Calculated properties

Zr3Se4Te2 (space group C2/m)
functional: PET-OMAD-S (machine-learned potential)
remark: doubtful: it includes the strain energy of another functional's geometry
formation energy per atom: -1.18 eV per atom

tetragonal WFePt6 intermetallic (space group No. 123)
functional: HSE06
formation energy per atom: -0.36 eV per atom

monoclinic Ba2SOCl2 (space group No. 5)
functional: rev-vdW-DF2
formation energy per atom: -2.34 eV per atom

orthorhombic TiGe2SiO8 (space group No. 65)
functional: LAK
remark: doubtful: it includes the strain energy of another functional's geometry
formation energy per atom: -2.48 eV per atom

tetragonal HfZr2In intermetallic (space group No. 123)
functional: OFR2
formation energy per atom: -0.25 eV per atom

tetragonal Pt9AuSn2 intermetallic (space group No. 123)
functional: HSE06
formation energy per atom: -0.33 eV per atom

trigonal FrKNaBi intermetallic (space group No. 164)
functional: PBEsol
formation energy per atom: -0.37 eV per atom

tetragonal sodium silver carbide (NaAgC2) (space group No. 131)
functional: LDA
formation energy per atom: 0.69 eV per atom

SrAuBi (space group P63/mmc)
functional: PET-OMAD-S (machine-learned potential)
formation energy per atom: -0.73 eV per atom

orthorhombic Cu2Au3Sn intermetallic (space group No. 65)
functional: PBEsol
formation energy per atom: -0.02 eV per atom

rhombohedral Zn4HgSSe4 (space group No. 160)
functional: PBEsol
formation energy per atom: -0.57 eV per atom

rhombohedral lanthanum cobalt hydride (LaCoH6) (space group No. 166)
functional: r2SCAN
formation energy per atom: -0.47 eV per atom